Compound	Symmetry	Case	Functional	Result
cobalt	-	film, in (001) orientation,, approx. thickness 12 Å, Ni instead of the outermost Co	GGA-PBE	mean nearest-neighbour distance 2.460 angstrom; z_max − z_min of the atomic positions 10.47 angstrom; distance from a substituted site to the nearest host atom in the film 2.438 angstrom
CrSi2-type HfSn2	-	(0001) facet, 12.6 Å thin film	GGA-PBEsol	mean nearest-neighbour distance 2.952 angstrom; geometric slab thickness excluding atomic radii 10.37 angstrom; separation of the closest pair of atoms 2.872 angstrom
ordered AlTe0.5Se0.5	R3m	nanosheet, 1 layer thick	PBE+D3(BJ)	mean nearest-neighbour distance 2.551 angstrom; z_max − z_min of the atomic positions 5.025 angstrom; cell length a 3.900 angstrom
Ni3AgZn4	Cmmm	(010) facet, 18.0 Å thin film	GGA-PBEsol	mean nearest-neighbour distance 2.488 angstrom; geometric slab thickness excluding atomic radii 17.23 angstrom; separation of the closest pair of atoms 2.405 angstrom
CoCuGa3	P3m1	(11-20) facet, 4.1 Å thin film	GGA-PBE	mean nearest-neighbour distance 2.456 angstrom; geometric slab thickness excluding atomic radii 2.490 angstrom; separation of the closest pair of atoms 2.421 angstrom
TaAl12	-	film, in (001) orientation,, approx. thickness 8 Å, In instead of the outermost Al	GGA-PBE	mean nearest-neighbour distance 2.776 angstrom; z_max − z_min of the atomic positions 7.645 angstrom; distance from a substituted site to the nearest host atom in the film 2.844 angstrom
MoSSe	P63mc	nanosheet, 2 ML	PBE+D3(BJ)	mean nearest-neighbour distance 2.446 angstrom; z_max − z_min of the atomic positions 9.466 angstrom; mean layer spacing 6.221 angstrom
sudburyite (PdSb)	P63/mmc	(10-10) surface, 7.2 Å film	GGA-PBE	mean nearest-neighbour distance 2.705 angstrom; geometric slab thickness excluding atomic radii 5.635 angstrom; separation of the closest pair of atoms 2.693 angstrom
Pd4Au3Ag2In3	Imm2	(010) facet, 18.9 Å thin film	GGA-PBE	mean nearest-neighbour distance 2.849 angstrom; geometric slab thickness excluding atomic radii 16.68 angstrom; separation of the closest pair of atoms 2.775 angstrom
InAl2P2As	P3m1	(11-20) surface, 10.0 Å film	GGA-PBEsol	mean nearest-neighbour distance 2.389 angstrom; geometric slab thickness excluding atomic radii 8.732 angstrom; separation of the closest pair of atoms 2.312 angstrom
TiGeSi	F222	(110) surface, 8.4 Å film	GGA-PBEsol	mean nearest-neighbour distance 2.528 angstrom; geometric slab thickness excluding atomic radii 7.487 angstrom; separation of the closest pair of atoms 2.485 angstrom
TiNiSi	F-43m	(110) facet, 7.9 Å thin film	GGA-PBE	mean nearest-neighbour distance 2.339 angstrom; geometric slab thickness excluding atomic radii 5.896 angstrom; separation of the closest pair of atoms 2.306 angstrom